| crystal | space group | case | functional | remark | distance from the Al atom to its nearest neighbour, F (charge +1) [Å] | displacement of the Al atom from the lattice site (charge +1) [Å] | distance from the Al atom to its nearest neighbour, F (charge -1) [Å] | displacement of the Al atom from the lattice site (charge -1) [Å] |
|---|---|---|---|---|---|---|---|---|
| rutile MgF2 | P42/mnm | Al_Mg | HSE06 | this charge state isn't settled | 1.82 | 0.01 | 2.15 | 0.27 |